r²SCAN on r²SCAN+rVV10 geometries predicts that an unsupported 3-cation-layer (110) slab cleaved from ferroelectric o-ZrO$_2$ (Pca21) (bare slab, polar direction along c) (remark: not checked against measurements; the film left that phase as it relaxed, and what it became depends on the search) has a surface excess energy per unit area relative to the parent crystal, averaged over both sides of 1.556 J/m2, a total energy relative to the bulk m-phase (P21/c) of 1253.0 meV per cation and a magnitude of the vacuum-level step across the film of 0.00 eV.
PBEsol on r²SCAN+rVV10 geometries predicts that a free-standing (112) film of 6 cation layers cut from tetragonal (P42/nmc) Hf0.5Zr0.5O2 (indexed on a 3.6 × 3.6 × 5.2 Å cell, Hf and Zr in alternate planes, bare) (remark: not checked against measurements; the film left that phase as it relaxed, and what it became depends on the search) has a surface excess energy per unit area relative to the parent crystal, averaged over both sides of 1.444 J/m2, a total energy relative to the bulk m-phase (P21/c) of 657.5 meV per cation and a magnitude of the vacuum-level step across the film of 0.00 eV.
r²SCAN+rVV10 gives a T-phase (P42/nmc) HfO$_2$ (112) film with 8 layers of metal ions and vacuum on both sides (5 adsorbed H$_2$O per face per 36 Å² surface unit cell, indices based on a 3.6 × 3.6 × 5.2 Å unit cell) (remark: not checked against measurements; the film left that phase as it relaxed, and what it became depends on the search) a surface excess energy per unit area relative to the parent crystal and gaseous H$_2$O at 0 K, averaged over both sides of -1.240 J/m2 and an energy with respect to the bulk monoclinic (P21/c) phase and isolated H$_2$O at 0 K of -224.0 meV per cation.
r²SCAN on r²SCAN+rVV10 geometries predicts that a freestanding GaN thin film with (10$\bar{1}$0) orientation and 2 cation layers derived from the wurtzite structure (P63mc) (without adsorbed species) (remark: not checked against measurements; the film left that phase as it relaxed, and what it became depends on the search) has a surface excess energy per unit area relative to the parent crystal, averaged over both sides of 1.652 J/m2, an energy relative to bulk wurtzite (P63mc) of 851.8 meV per cation and a magnitude of the vacuum-level step across the film of 0.00 eV.
LDA on r²SCAN+rVV10 geometries predicts that a free-standing (0001) film of 4 cation layers cut from hexagonal (P-3m1) La2O3 (indexed on a 3.9 × 3.9 × 6.1 Å cell, 2×2 cell, with 5 H2O taken up on each face per 53 Å² cell) (remark: not checked against measurements; the film left that phase as it relaxed, and what it became depends on the search; the phase may yet survive in DFT) has a surface excess energy per unit area relative to the parent crystal and gaseous H$_2$O at 0 K, averaged over both sides of -1.402 J/m2 and an energy relative to the bulk hexagonal (P-3m1) phase and free H2O at 0 K of -584.4 meV per cation.